## SnSiO4 [#65], +3% (010) biaxial strain
MACE-MPA-0 (machine-learned potential) results
strain energy: 36.03 meV/atom
mean in-plane stress (negative in compression): 17.51 GPa